First-principles data

When an O monovacancy (V<sub>O</sub>) in alpha-quartz SiO<sub>2</sub> (P3<sub>2</sub>21, #154) (lowest-energy configuration for each charge state) is calculated with r²SCAN (remark: not checked against measurements), the V<sub>rel</sub> (q = +2, E<sub>F</sub> = VBM) is -3.3 Å^3, the relaxation volume for q = +2, E<sub>F</sub> at the CBM is 26.5 Å^3, the change in formation energy per unit tensile biaxial strain in the (001) plane for charge state +2 with the Fermi level at the valence band maximum is 26 meV/%, the lowest slope of formation energy vs. tensile strain among defect orientations, uniaxial stress along [100], charge +2, Fermi level at the valence band maximum is -22 meV/% and the max ∂E<sub>form</sub>/∂ε for [100] uniaxial stress, tension positive, maximum taken over orientations, charge state q = +2, ε<sub>F</sub> = VBM is 37 meV/%.
We ran rev-vdW-DF2 on PCH<sub>3</sub> adsorbed on θ-CuAl<sub>2</sub>(001) with Al termination and found that its q<sub>Bader</sub>(ads) is -1.39 e, its work function change upon adsorption at one adsorbate per 1.46 nm² is -0.29 eV and its harmonic ν<sub>max</sub> of the adsorbate is 3038 1/cm.
When the reaction (Cp)* → cyclo[CCHCHCHCH]* + H* on Mo(110) is calculated with harmonic transition-state theory on optB88-vdW//rev-vdW-DF2 (remark: the same calculation in rev-vdW-DF2 missed its lab check on barriers), the log10(k<sub>1</sub>/s⁻¹), forward step, T = 200 °C is 5.7, the log10(k<sub>1</sub>/s⁻¹), forward step, T = 300 °C is 6.9, the log10(k<sub>1</sub>/s⁻¹), forward step, T = 400 °C is 7.8 and the log10 of the backward rate constant in site⁻¹ s⁻¹ at 300 °C and unit coverages is 3.6.
When one H<sub>2</sub> molecule on free-standing nanoporous graphene (one C6 ring removed, 6 edge atoms each passivated by one H) is calculated with r²SCAN+rVV10, the zero-point energy correction at the permeation transition state relative to the free gas is 0.149 eV.
We ran RPA@PBEsol//r²SCAN+rVV10 on EtSH adsorbed on TiN(111), with a full layer of O in the places of the next N, and H on one O in three (associative (non-dissociative) adsorption at 1.08 nm⁻²) (remark: not checked against measurements; an idealized termination) and found that its adsorbate binding energy E<sub>b</sub> (more negative = stronger binding) is -0.56 eV.
We ran r²SCAN+rVV10 on the reaction Br* + H* → HBr(g) (recombinative desorption) at two neighbouring rebonded atoms at a step's foot (Si-Br and Si-H) on otherwise Cl-covered Si(001)-2×1 with rebonded SB steps (4.73 nm² cell) (remark: the saddle may be that of another motion) and found that its zero-point energy correction to the activation energy is -0.06 eV.
We ran HSE06-D3//r²SCAN+rVV10 on AlMe3 adsorbed on bare bixbyite Y2O3(111) (associative (non-dissociative) adsorption at 0.52 nm⁻²) (remark: not checked against measurements) and found that its adsorption energy relative to ½ Al2Me6 is -2.57 eV.
We ran PBEsol on Zn/O co-substituted zinc-blende Al<sub>0.75</sub>Sc<sub>0.25</sub>N with cation-site Zn and anion-site O fractions of 2.08% and 2.08% respectively (zero stress, one Al<sub>35</sub>Sc<sub>12</sub>ZnN<sub>47</sub>O special quasirandom structure (SQS)) (remark: not checked against measurements) and found that its relative energy with respect to the wurtzite phase is 92.2 meV per formula unit.
We ran PBEsol on HfO<sub>2</sub>:Eu (Pca2₁, 6.25% cation-site substitution, 1.56% of O sites vacant for charge balance) (zero stress, one Hf<sub>30</sub>Eu<sub>2</sub>O<sub>63</sub> special quasirandom structure (SQS)) (remark: not checked against measurements) and found that its mean electronic dielectric constant is 5.09.
When an In atom (neighbours O at 2.00, 2.10, 2.12, 2.18 and 2.22 Å; nearest metal Ga at 3.06 Å; 2.76 Å from the defect) at interstitial H (charge +1; as a hydroxyl; nearest metals Zn at 2.5 Å, In at 2.8 Å, In at 2.8 Å, Ga at 3.0 Å and In at 3.1 Å) in a-InGaZnO<sub>4</sub> (cooling rate 270 K/ps) is calculated with r²SCAN (remark: such values missed their lab check, which had only other elements; a learned potential made the glass), the ¹¹⁵In C_Q is -197 MHz and the asymmetry parameter η of the electric field gradient tensor is 0.82.
When the 8-formula-unit perovskite SrTiO<sub>3</sub> cell containing 1 Mg and 2 Ta in place of Ti atoms (lowest in energy of the arrangements tried, cell shape and volume relaxed, space group P1) is calculated with r²SCAN+rVV10 (remark: not checked against measurements; its symmetry isn't settled), the ECoN(Mg) is 6, the largest magnesium shift from the ideal position is 0.02 Å, the mean bond distance around Ta is 1.973 Å, the shortest nearest-neighbour bond length at Ta sites is 1.932 Å, the ECoN(Ta) is 5.9 and the largest tantalum shift from the ideal position is 0.02 Å.
When t-phase ZrO<sub>2</sub> (space group P42/nmc) with 6.25 cation% Ga and 6.25 cation% Nb (zero stress, one Zr<sub>28</sub>Ga<sub>2</sub>Nb<sub>2</sub>O<sub>64</sub> special quasirandom structure (SQS)) is calculated with r²SCAN+rVV10, the ECN of O is 3.0 and the mean bond length around O is 2.108 Å.
We ran detailed balance with unit sticking on rev-vdW-DF2 on Ru(CH2CHCHCH2)(PhEt) adsorbed on Ru(10-11) (PhEt: ethylbenzene) (remark: this method missed its lab check on binding energies) and found that its lg(k<sub>des</sub>/s⁻¹) at T = 200 °C is -36.2, its lg(k<sub>des</sub>/s⁻¹) at T = 300 °C is -26.6 and its lg(k<sub>des</sub>/s⁻¹) at T = 400 °C is -19.9.
We ran HSE06 on r²SCAN+rVV10 geometries on ZrO<sub>2</sub>:(Y,Ta) in the polar Pca2₁ phase, on 6.25% and 6.25% of cation sites respectively ((001) film, -2% biaxial strain, one Zr<sub>28</sub>Y<sub>2</sub>Ta<sub>2</sub>O<sub>64</sub> SQS, lowest-barrier unconstrained switching path found, 32 f.u.) (remark: not checked against measurements) and found that its polarization switching barrier is 35.1 meV per formula unit.
When the decomposition of adsorbed SiHCl to adsorbed SiCl and adsorbed H on silicon-terminated TiSi(210) (indexed with b < c < a) is calculated with harmonic transition-state theory on rev-vdW-DF2 (remark: this method missed its lab check on barriers), the log10(k<sub>1</sub>/s⁻¹), forward step, T = 200 °C is 6.8, the log10(k<sub>1</sub>/s⁻¹), forward step, T = 300 °C is 8.0, the log10(k<sub>1</sub>/s⁻¹), forward step, T = 400 °C is 8.8 and the log10 of the backward rate constant in site⁻¹ s⁻¹ at 300 °C and unit coverages is 9.4.
We ran RPBE//rev-vdW-DF2 on dissociation of adsorbed SiCl<sub>3</sub>F into adsorbed SiCl<sub>3</sub> and an adsorbed F atom on Ni-terminated δ-Ni<sub>2</sub>Si(100) (axes b < a < c) (remark: only an estimate, as no saddle converged; the reactant is unbound in this method, so this means little) and found that its barrier height from the adsorbed reactant to the transition state is 1.00 eV.
We ran HSE06 on interstitial Cr diffusion in β-Si<sub>3</sub>N<sub>4</sub> (P6<sub>3</sub>/m, #176) (path: the lowest for long-range travel along one line, charge +2) (remark: not checked against measurements) and found that its migration energy ΔE<sub>m</sub> is 0.36 eV and its pressure derivative of the migration barrier, dE_m/dP is 0.5 Å^3.
We ran r²SCAN on Be on Ga's site next to Cl on O's site in β-Ga2O3 (C2/m) (charge 0, at a 4-fold site of Ga and a 3-fold site of O, Cs symmetry, atom: the defect's Be, with 3 O and 1 Cl as neighbours) and found that its ω<sub>E</sub> (stiffest axis, all other atoms clamped) is 761 1/cm, its ν̃_E (intermediate-stiffness axis, all other atoms fixed) is 693 1/cm and its lowest principal Einstein frequency of the atom with the rest of the lattice held fixed is 458 1/cm.
When the vacancy-type Frank partial dislocation in Ge (Fd-3m, #227) (b = 1/3⟨111⟩, line direction ⟨110⟩, stacking fault on (111), lowest-energy core structure found, dislocation dipole array with core separation 16 Å) is calculated with r²SCAN (remark: not checked against measurements), the lower bound of the signed atomic volume change (Voronoi, vs. bulk) at the core is -7.2 % and the max. ΔV/V<sub>bulk</sub> of the atomic Voronoi cells at the core is 18.4 %.
We ran rev-vdW-DF2 on the reaction SiH2F* → SiH2* + F* on Si-terminated IrSi(011) (axes b < a < c) (remark: this method missed its lab check; the saddle has no imaginary mode on a rigid slab) and found that its barrier height from the adsorbed reactant to the transition state is 0.32 eV.
When IrO<sub>2</sub> (P4<sub>2</sub>/mnm, #136) (rutile-type structure, in tension along [100], other stresses relaxed) is calculated with r²SCAN, the initial modulus of elasticity is 103 GPa.
We ran r²SCAN with HSE06 band edges on Si at the O position (Si<sub>O</sub>) in m-ZrO<sub>2</sub> (Wyckoff 4e, neighbour shell 3 × Zr + 1 × O, d<sub>avg</sub> = 2.21 Å) (remark: an unsure finite-size correction; such peaks were too low in GaN) and found that its emission maximum assuming radiative electron capture by a center of charge +5 is 1.43 eV.
When the elementary step SiHI* + * → SiI* + H* on Mo<sub>5</sub>Si<sub>3</sub>(110) with Si termination is calculated with optB88-vdW//rev-vdW-DF2 (remark: the same calculation in rev-vdW-DF2 missed its lab check), the barrier height from the adsorbed reactant to the transition state is 0.63 eV.
When Ni on C's site in 3C-SiC (F-43m) (charge +2, Ni relaxed off the site, like an interstitial beside a vacancy, no free-carrier scattering) is calculated with HSE06 (partly with r²SCAN force constants) + T-matrix and Boltzmann transport (remark: the same calculation in r2SCAN missed its lab check on dopants that give free carriers; the defect's scattering is probably a little low; may not be converged in the phonon mesh; from a small supercell, whose images affect the defect strongly), the threshold defect concentration (10% decrease in lattice thermal conductivity κ<sub>lat</sub>, 300 K) is 1.7e+18 cm^-3 and the threshold defect concentration (50% decrease in lattice thermal conductivity κ<sub>lat</sub>, 300 K) is 3.2e+19 cm^-3.